Relaxed structures from a DFT study of amorphous Ni36Al24N40; melt-quenched, begun with parallel moments

They can include metastable forms, forms that only their symmetry keeps from distorting, and reference structures, such as a clean host or a free molecule. Many lattices were held, and may come from another functional. Learned potentials proposed many of the starting structures, and made any amorphous part.

A cell of the glass (34 Al, 56 N and 50 Ni atoms, net moment 2.8 μB), relaxed in PBEsol with its volume free:
140
Lattice="11.5607 0 0 0 11.5607 0 0 0 11.5607" pbc="T T T"
Ni 5.981 3.326 0.024
Ni 3.218 7.03 0.102
N 9.183 9.633 0.078
Ni 2.329 0.003 0.254
Ni 8.974 7.825 0.253
N 4.243 3.203 0.609
N 10.32 4.783 0.643
Ni 8.499 11.181 0.601
Ni 6.441 1.119 0.71
N 8.225 1.401 0.703
N 9.056 2.268 0.825
Ni 4.625 11.075 0.817
Ni 0.801 7.664 0.927
Ni 11.539 0.088 1.023
N 5.937 7.949 1.147
Ni 2.857 9.287 1.216
Ni 7.142 9.334 1.178
Ni 2.072 5.405 1.389
Al 1.308 2.956 1.511
N 3.941 5.839 1.521
Ni 10.342 9.335 1.519
N 1.607 1.13 1.697
Ni 9.101 5.958 1.687
Ni 9.283 3.677 1.95
Ni 6.909 4.684 1.881
N 5.268 0.689 2.103
Ni 11.377 5.007 2.134
N 9.334 7.794 2.133
Al 4.248 4.044 2.279
Al 4.351 7.571 2.258
N 0.956 6.513 2.396
Al 3.468 1.031 2.546
Al 6.881 6.96 2.519
N 11.257 10.553 2.559
Ni 0.995 9.272 2.657
Al 6.789 11.316 2.754
N 8.268 8.224 2.895
N 2.867 8.545 2.937
Ni 10.932 7.286 2.974
N 0.739 3.668 3.138
Al 0.985 0.251 3.276
N 3.463 2.732 3.522
N 5.716 4.333 3.458
N 8.277 0.361 3.761
N 9.2 3.368 3.819
N 5.446 7.206 3.757
Al 2.043 7.114 3.885
Al 9.995 11.202 3.869
N 2.663 0.006 4.052
Al 10.998 2.844 4.123
N 6.164 10.235 4.062
Al 7.487 4.146 4.187
Ni 9.722 5.232 4.242
N 11.223 0.994 4.331
Ni 5.222 2.728 4.428
Al 2.112 3.871 4.356
Al 2.871 9.724 4.396
N 2.974 5.547 4.499
Al 4.821 5.645 4.484
Al 8.412 1.84 4.846
Al 8.858 8.223 4.772
N 10.274 6.971 4.855
Al 5.747 8.64 4.889
Al 2.926 1.527 5.142
Al 7.706 10.575 5.145
N 9.524 9.956 5.202
N 6.896 2.835 5.36
N 1.745 8.414 5.361
Al 5.196 11.147 5.434
N 4.634 1.346 5.674
N 1.452 2.526 5.726
N 4.241 9.534 5.709
N 7.321 8.339 5.812
Al 0.133 7.752 5.97
Al 11.449 1.31 6.213
Ni 2.119 5.971 6.186
N 9.568 1.802 6.321
N 5.58 5.439 6.266
Ni 10.02 3.634 6.377
N 6.76 11.514 6.416
Ni 0.765 4.049 6.628
Ni 10.172 5.956 6.56
Al 6.186 1.756 6.712
Al 2.995 8.806 6.833
N 0.46 5.826 6.922
Al 10.032 10.136 6.998
N 5.976 5.317 7.337
N 3.277 6.952 7.272
N 11.206 8.716 7.449
N 11.405 11.428 7.415
Al 7.764 8.174 7.565
N 9.071 6.755 7.883
N 4.763 2.704 7.963
N 3.6 2.944 8.034
Al 9.153 1.795 8.106
N 8.49 9.895 8.118
Al 7.139 11.219 8.163
Al 0.744 9.988 8.31
N 7.295 1.627 8.421
N 3.663 6.672 8.389
N 2.57 9.749 8.372
Ni 9.174 4.964 8.509
Ni 0.121 5.363 8.649
Ni 2.131 3.643 8.708
Ni 11.11 3.083 8.84
Al 10.582 7.672 8.872
Ni 6.499 5.46 8.97
Ni 11.136 0.667 9.092
N 6.619 7.456 9.125
N 5.562 10.989 9.245
N 9.31 3.291 9.292
Ni 6.097 9.175 9.323
Al 3.683 10.83 9.434
Al 7.377 3.261 9.514
Ni 4.791 3.665 9.609
Ni 8.393 6.93 9.644
Ni 4.775 7.242 9.643
Ni 3.186 5.581 9.706
Ni 5.861 1.348 9.772
N 1.482 4.868 9.887
Ni 8.575 9.406 9.948
N 0.032 9.13 10.013
N 2.866 0.8 10.11
Al 1.32 1.851 10.232
Ni 2.583 8.601 10.159
Ni 1.051 6.61 10.435
N 0.006 0.512 10.825
Ni 10.19 5.947 10.802
N 0.821 8.41 10.767
Ni 10.553 10.537 10.758
Ni 6.49 10.78 10.905
Ni 9.437 3.596 11.101
Ni 6.637 7.417 11.085
Ni 4.036 1.719 11.182
Ni 2.736 3.787 11.231
Ni 0.345 4.28 11.242
Ni 7.607 5.208 11.233
N 3.369 10.074 11.244
Al 5.096 5.513 11.498
Ni 4.838 8.865 11.537

A cell of the glass (34 Al, 56 N and 50 Ni atoms), relaxed in PBEsol with its volume free:
140
Lattice="11.5348 0 0 0 11.5348 0 0 0 11.5348" pbc="T T T"
Ni 7.176 3.454 0.13
N 2.51 1.276 0.185
N 10.574 9.354 0.233
Al 0.77 0.684 0.296
N 8.139 4.955 0.403
Ni 1.726 7.626 0.611
Al 5.501 7.956 0.637
Al 4.153 4.666 0.848
N 0.42 6.375 0.809
N 10.794 3.024 0.935
N 5.394 1.025 1
N 4.493 6.459 1.047
Al 7.802 9.223 1.044
N 11.256 1.991 1.238
Ni 11.201 4.704 1.245
Al 10.651 7.776 1.248
N 8.751 10.927 1.163
Ni 7.226 0.771 1.301
N 8.801 7.64 1.481
N 0.695 10.838 1.518
N 2.772 8.77 1.623
Al 3.608 1.504 1.683
N 6.087 9.253 1.811
N 3.2 3.356 1.859
Ni 8.706 4.527 2.018
Al 10.476 10.474 1.96
Al 5.329 10.951 2.241
Al 3.614 7.281 2.497
Al 2.139 10.301 2.564
N 7.978 1.523 2.823
Ni 6.976 2.955 2.774
N 3.568 11.518 2.812
Al 0.752 6.329 2.861
N 5.981 4.37 2.974
N 0.338 4.516 3.011
N 10.95 7.584 3.136
Al 2.16 4.166 3.241
Al 9.015 6.999 3.243
Ni 8.713 11.51 3.215
N 5.541 5.392 3.297
N 2.501 6.084 3.333
N 8.882 5.162 3.714
Al 6.089 8.908 3.661
N 10.106 10.331 3.887
N 4.518 7.997 3.986
N 5.92 10.781 4.032
N 0.03 1.376 4.121
N 10.868 2.257 4.14
Al 10.474 4.306 4.124
N 7.608 7.913 4.177
Al 11.427 8.931 4.346
N 1.589 9.707 4.297
Al 4.315 0.073 4.578
Ni 8.122 1.839 4.616
Ni 8.736 9.287 4.62
Ni 5.526 6.504 4.851
Al 3.16 8.785 4.984
Al 5.962 2.73 5.101
Al 3.131 5.799 5.086
N 4.463 1.786 5.171
N 2.353 4.073 5.168
Ni 7.82 4.397 5.154
Al 7.254 11.165 5.225
Ni 10.28 10.712 5.81
N 10.772 4.524 5.911
N 6.664 5.612 5.922
Ni 7.764 7.1 5.854
N 3.594 10.389 5.852
Al 1.752 10.89 5.869
N 11.362 8.108 6.047
Al 3.101 2.627 6.063
Ni 10.737 6.323 6.081
N 2.795 7.341 6.126
N 8.422 0.971 6.204
N 1.832 1.19 6.4
Ni 0.982 4.533 6.507
Ni 5.172 4.739 6.561
Ni 9.64 8.367 6.651
Ni 7.6 2.584 6.866
N 6.527 10.641 6.866
Al 1.205 7.134 6.993
Ni 9.996 1.279 7.137
Al 9.641 4.104 7.326
Al 7.093 8.909 7.277
Al 4.74 10.327 7.271
Al 4.121 7.121 7.394
Ni 0.74 2.15 7.534
Ni 7.432 5.074 7.5
N 4.021 3.662 7.593
Ni 0.145 9.282 7.647
N 10.542 10.993 7.564
Al 7.662 0.202 7.815
N 5.314 8.455 7.928
Ni 2.546 0.745 8.052
N 10.674 2.693 8.141
Ni 5.403 2.878 8.444
Ni 8.479 7.4 8.42
Ni 9.28 9.895 8.407
N 6.857 1.769 8.498
Ni 10.89 6.468 8.472
N 3.863 11.19 8.744
Ni 2.711 3.135 8.821
Ni 4.09 5.117 8.761
Ni 1.645 5.445 8.815
Al 0.309 0.004 8.867
N 3.045 6.673 8.944
N 7.229 6.081 9.007
Ni 7.944 3.188 9.175
Ni 11.455 3.93 9.296
Ni 1.558 7.801 9.315
Ni 2.314 10.195 9.259
Ni 8.959 5.278 9.39
N 0.695 9.428 9.442
Al 5.998 7.517 9.517
N 8.28 11.105 9.536
Ni 4.672 9.737 9.603
Ni 10.003 1.98 9.706
Ni 6.165 4.854 9.866
N 9.637 6.974 9.93
N 1.61 3.946 10.04
Ni 10.72 8.463 10.039
Ni 7.356 9.61 10.091
Al 7.231 0.999 10.243
Ni 3.399 0.583 10.276
N 11.03 0.478 10.461
N 8.51 2.322 10.724
Ni 3.615 6.667 10.713
N 4.466 8.337 10.682
Ni 10.944 6.005 10.8
Al 9.607 10.869 10.942
Ni 5.189 2.13 10.983
N 7.021 7.986 11.057
Ni 9.529 3.801 11.305
N 5.462 3.92 11.26
Ni 1.635 5.303 11.265
Ni 0.81 9.761 11.325
Ni 5.599 11.203 11.273
Ni 2.479 3.116 11.419
Al 8.344 6.75 11.442
Ni 3.236 9.396 11.469
